a-In-Zn-O (cation ratio In:Zn = 1:1), H atom (neighbours In at 1.80 Å (which has 4 O), In at 2.03 Å (5 O); nearest O at 2.64 and 2.76 Å) at an O vacancy holding one H (charge -1; as H on metal; the missing O was bonded to 2 In and 1 Zn; nearest metals In at 1.9 Å, Zn at 2.1 Å, In at 2.2 Å, In at 3.2 Å and Zn at 3.6 Å); HSE06 on r²SCAN geometries (remark: such values missed their lab check, which had only other elements; a learned potential made the glass; the structure isn't a minimum in HSE06; it may ionize in a larger cell; metals trap two of the electrons, and in HSE06 such forms are almost never as stable as charge +1); electric quadrupole coupling constant C_Q of the ²H nucleus 0.075 MHz; EFG asymmetry parameter η 0.03
amorphous SiO₂ with 4.1 OH/nm², reaction O-H* + Ta(NMe2)5 → O-Ta(NMe2)4* + HNMe2 (Ta(NMe2)5 = pentakis(dimethylamido)tantalum) at a full inhibitor layer of (dimethylamino)trimethylsilane (bound by SiMe3(NMe2) + H* → SiC3H9* + C2H7N; 2.8 per nm²), less one molecule per cell,, 1.45 nm² cell; r²SCAN+rVV10 (remark: one patch of a glass that a learned potential made; the slab has a lower form); Bader charge of the reacting O atom at the transition state -1.57 e; Bader charge of the reacting H atom at the transition state 0.51 e; Bader charge of the reacting Ta atom at the transition state 2.62 e; Bader charge of the reacting N atom at the transition state -1.20 e
amorphous HfO2 with 6.7 OH per nm², surface O atom (bonded to 3 Hf, and to Cl of the adsorbate; 2.5 Å below the adsorbate-free surface's top heavy atom) beside intact adsorbed ClF3, coverage 0.84 per nm²; r²SCAN on r²SCAN+rVV10 geometries (remark: one small patch, and a learned potential made the glass; at best metastable, as a reacted form is lower); Bader atomic charge q(O) in the electronic ground state -1.13 e; QTAIM charge of O in the presence of the core hole, including the hole's charge -0.74 e
bare ruthenium(0001), reaction Ru(tmm)(CO)3 → Ru(tmm)(CO)2* + CO* (Ru(tmm)(CO)3 = tricarbonyl(trimethylenemethane)ruthenium) at a full inhibitor layer of 3-hexyne (bound by hexyne → C6H9* + ½ H2; 3.2 per nm²), less one molecule per cell,, 1.57 nm² cell; optB88-vdW//r²SCAN+rVV10 (remark: not checked against measurements; the inhibitors move aside, over an unknown barrier; the top may be a constrained point on the way into the layer); transition-state energy referenced to the reactants at infinite separation 0.94 eV; shift of the transition-state energy by the inhibitor, inhibited less uninhibited surface, each at its best site 4.09 eV
clean strained-Si (001) surface (2×1, +3.0% in-plane strain), reaction P (adatom) + Si (top layer) → P (top layer) + Si (adatom) (an adatom's exchange into the top layer), 2.51 nm² cell; transition-state theory on HSE06-D3(BJ)//r²SCAN+rVV10 (remark: not checked against measurements; a bare dimer is flat rather than buckled in some state; a structure isn't fully relaxed; its electronic state is in doubt; on this stretched face a flat dimer may be lower); log10 of the rate constant in s⁻¹ at 400 °C 5.4; log10 of the rate constant in s⁻¹ at 600 °C 7.2; log10 of the rate constant in s⁻¹ at 800 °C 8.4; log10 of the rate constant in s⁻¹ at 1000 °C 9.1
hydroxylated monoclinic ZrO2(-111), with 4.5 bridging OH per nm², reaction [C4H10O3P]H* + MoO2Cl2 → [C4H10O3P]MoOCl2(OH)* at a full inhibitor layer of butylphosphonic acid (bound by BuPO3H2 + OH* → PC4H10O3* + H2O; 4.5 per nm²), less one molecule per cell,, 1.33 nm² cell, gas at 10 Pa; transition-state theory on rev-vdW-DF2//r²SCAN+rVV10 (remark: not checked against measurements; a chelated product may be lower; an unconfirmed saddle; the product can fall back, so it assumes a further step that takes 1 s; the reference layer relaxed to a lower form; with estimated vibrations); log10(r_net / s⁻¹) per site at 250 °C, competing reactions neglected -14.4; log10(r_net / s⁻¹) per site at 400 °C, competing reactions neglected -14.5; log10(r_net / s⁻¹) per site at 550 °C, competing reactions neglected -14.5
(011̄2) GaF₃ at the fivefold site, reaction GaCl2* + F* → Ga vacancy + GaFCl2(g) at a top Ga atom (originally bonded to 5 F), 2.01 nm² cell; RPBE//r²SCAN+rVV10 (remark: not checked against measurements; a state may be metastable); etch product desorption energy 0.88 eV
reaction TiCpCl3* + H* → TiCl3* + CpH* on N/Ti-terminated TiN(100); RPBE//rev-vdW-DF2 (remark: the saddle is only one stage's, and another may be higher; a lower minimum lies just before the saddle; DFT didn't follow the whole path); E_act vs. separately adsorbed reactants 0.71 eV
wurtzite GaN with Ge on 6.25% of the cation sites and compensating vacancies on 2.08% of the cation sites, stress-free, one quasi-random Ga44Ge3N48 cell; GGA-PBEsol (remark: not checked against measurements); thickness coupling coefficient kt² 1.6 %
TaAs (I41md), free-standing 0.59 nm thick (001) film, 4 atomic layers, unlike faces with the top one Ta-terminated; r²SCAN (remark: not checked against measurements; magnetic here, unlike the bulk, perhaps spuriously); per-atom excess energy E_exc vs. bulk (0 K) 0.837 eV/atom; excess energy per unit nominal surface area at 0 K 2.26 J/m^2
perovskite phase of SrTiO₃, (001) film at -3% biaxial strain, space group I4cm, pseudocubic axes a ≤ b; GGA-PBEsol (remark: not checked against measurements); lattice parameter a 3.776 Å; b-axis length 3.776 Å; length of lattice vector c 4.033 Å; V per formula unit 57.50 Å^3; mean interoctahedral B–X–B bond angle 167.0 °
N on O's site in amorphous Ga-Zn oxide (Ga:Zn = 1:1), charge 0, with N bonded to Ga at 1.88 Å, Ga at 1.92 Å, Zn at 1.96 Å; r²SCAN (remark: a learned potential made the glass); net Bader charge of that nitrogen atom -1.18 e
polar tetragonal (P4mm) BaTiO₃(001) slab between the (001) faces of two short-circuited rhodium electrodes, 17 cation planes thick, ending in BaO, fcc Rh strained to fit the film, abrupt single-domain model; PBEsol with a finer k-mesh on r²SCAN+rVV10 geometries (remark: the same calculation in HSE06 missed its lab check; a band edge may be pinned at the Fermi level); Φ_n (P pointing away from the interface) 0.24 eV; electron barrier height for polarization directed toward the interface 0.57 eV; Φ_p (P pointing away from the interface) 1.59 eV; p-type SBH (polarization into the interface) 1.26 eV
cristobalite-like GeSe₂ (I4̄2d), interstitial hydrogen (Hᵢ); DD-RSH-CAM; nearest-neighbour distance d_NN of H (neighbour: Se), charge +1 1.49 Å; nearest-neighbour distance d_NN of H (neighbour: Se), charge -1 1.50 Å
reaction Al(CH3)2Cl* → Al(CH3)2* + Cl* on Al-terminated θ-CuAl2(001) precovered with 6.8 CH3 per nm², 1.46 nm² cell; r²SCAN+rVV10//rev-vdW-DF2 (remark: the same calculation in rev-vdW-DF2 missed its lab check on clean surfaces' barriers; the surface itself rearranges; the layer rearranges into a higher form than its reference, and a lower one may exist; the saddle is mainly another motion than the bond's breaking); activation barrier relative to the adsorbed reactant 0.74 eV; activation energy of the reverse reaction from the separately adsorbed products 0.41 eV; transition-state level on the energy profile, with the gas-phase reactant as zero 0.12 eV
reduced-density amorphous InGaZnO₄ (ρ = 5.24 g cm⁻³), O atom (bonded to 1 In and 2 Ga; 3.10 Å from the defect) at an O vacancy holding two H (charge 0; as two H on metals; the missing O was bonded to 2 In and 2 Zn; nearest metals In at 1.9 Å, In at 2.2 Å, Zn at 2.3 Å, Zn at 2.3 Å and Ga at 3.4 Å); r²SCAN (remark: not checked against measurements; a learned potential made the glass; with the core hole its sign may differ); initial-state O 1s core-level shift (CLS) from the mean O binding energy in the defect-free film 0.04 eV; change in the atom's initial-state O 1s binding energy on introducing the defect 0.02 eV
Ir on Pt's site in free-standing monolayer 1T-PtS2; HSE (remark: a hybrid suits the metal reservoir poorly; not checked against measurements); formation energy when neutral (from fcc Ir and fcc Pt) 0.74 eV
subsurface S_i beneath Al/Ir-terminated IrAl(110), 2.0 S atoms/nm², most stable site 2.15 to 4.3 Å deep; rev-vdW-DF2 (remark: a whole plane shifted sideways, so it may depend on the slab's size); signed vertical distance of S above the clean slab's top atoms -2.59 Å; distance between S and the closest Al atom 2.15 Å; distance between S and the closest Ir atom 2.19 Å; Bader charge on S -1.05 e
AlN (P6₃mc), (101̄0) inversion domain boundary with the IDB* structure, under 2% compressive biaxial strain in the plane; r²SCAN; dilatation normal to the fault plane 0.038 Å
CO₂ adsorbed on the O-precovered (12.1 nm⁻²), Si-terminated (112) surface of tetragonal MoSi₂, 1.24 nm² cell; r²SCAN+rVV10//rev-vdW-DF2 (remark: the same calculation in rev-vdW-DF2 missed its lab check on clean surfaces; the surface itself rearranges; the layer has a lower arrangement that the search missed; may include a further rebuilding of the surface); surface binding energy of the adsorbate, E_b (negative if bound) -0.37 eV
reaction TiCpCl3* + H* → TiCl3* + CpH* on Si-terminated C49-TiSi2(021) (axes a < c < b); harmonic transition-state theory on RPBE//rev-vdW-DF2 (remark: the surface itself rearranges; only an estimate, as no saddle converged); log10(k_rev/s⁻¹) at 300 °C, per site at unit coverages 3.1
Hf(NEtMe)4 adsorbed on β-Si3N4(0001) with 6.0 F and 6.0 NH per nm², coverage 0.67 per nm², intact; RPBE-D3//r²SCAN+rVV10 (remark: not checked against measurements); adsorption energy, negative when adsorption is favourable -0.72 eV
amorphous In-Ga-Zn oxide (In:Ga:Zn = 2:3:1), Ga atom (with a share of the trapped electrons; neighbours O at 1.85, 1.91 and 1.95 Å; nearest metal In at 2.75 Å; 1.55 Å from the defect) at an O vacancy (charge 0; the missing O was bonded to 2 In, 1 Ga and 1 Zn; nearest metals Ga at 1.6 Å, In at 1.7 Å, Zn at 2.1 Å, In at 2.5 Å and In at 3.5 Å); HSE06 ΔSCF on r²SCAN geometries (remark: not checked against measurements; a learned potential made the glass); E_B(Ga 2p) − ⟨E_B(Ga 2p, defect-free film)⟩ -0.75 eV
In-Ga-Zn oxide (amorphous, 1:2:1 metal atomic ratio), O atom (bonded to 1 In and 2 Ga; 3.21 Å from the defect) at interstitial H (charge -1; as a hydroxyl; nearest metals Ga at 2.3 Å, In at 2.4 Å, Ga at 2.6 Å, Zn at 2.6 Å and In at 2.6 Å); LAK on r²SCAN geometries (remark: such values missed their lab check; a learned potential made the glass; metals trap two of the electrons, and in HSE06 such forms are almost never as stable as charge +1; includes a lasting rearrangement of the glass); C_Q (e²qQ/h) of ¹⁷O 5.22 MHz
gas-phase ion-pair formation e⁻ + WO2(OMe)2 → WO(OMe)2⁺ + O⁻ + e⁻; PBE0-D3(BJ)//ωB97X-D3(BJ) (remark: not checked against measurements); thermochemical threshold at 0 K 12.68 eV
orthorhombic NiSi (Pnma), migration of the Au(Ni)–V(Ni) pair, path: the lowest for long-range travel along one line; GGA-PBEsol (remark: not checked against measurements); migration energy 2.52 eV
w-Al₀.₆₇Sc₀.₃₃N:(Zn,O) with Zn substituting 2.08% of cations and O substituting 2.08% of anions, stress-free, one quasi-random Al31Sc16ZnN47O cell, single domain; HSE (remark: the same calculation in r2SCAN+rVV10 missed its lab check); piezoelectric coefficient d33 27.6 pm/V; piezoelectric coefficient d31 -9.6 pm/V; piezoelectric coefficient d15 -2.4 pm/V; film piezoelectric modulus d33,f under substrate clamping, along c 14.41 pm/V
zinc-blende CdS (F4̄3m), substitutional carbon impurity at the sulfur site (C(S)); r²SCAN with HSE06 band edges (remark: a charge may not be stable); transition level ε(2−/1−) measured from the VBM 2.06 eV; transition level ε(2−/1−) measured down from the CBM 0.05 eV
Au (Fm3̄m), off-center O on the Au site; RPBE + defect scattering theory; specific residual resistivity (dilute limit) 7.92 μΩ cm per at.%
gas-phase dissociation Cu(hfac) → Cu + hfac, hfac: hexafluoroacetylacetonato; r²SCAN-D4//ωB97X-D3(BJ) (remark: not checked against measurements); energy required to break the bond at T = 0 K 3.81 eV
gaseous BH(NH2)⁺, singlet, cation of: amidohydridoboron; ωB97X-D3(BJ); zero-point energy E_ZP 0.989 eV; harmonic frequency of the softest vibrational mode 577 1/cm; highest ν_harm 3554 1/cm
isolated neutral Kr–Sr diatomic system, lowest electronic state found, head-on collision, by centre-of-mass energy; scalar-relativistic CCSD(T) (remark: not checked against measurements; less sure, as one determinant describes the pair poorly); minimum internuclear distance at a collision energy of 100 eV 1.196 Å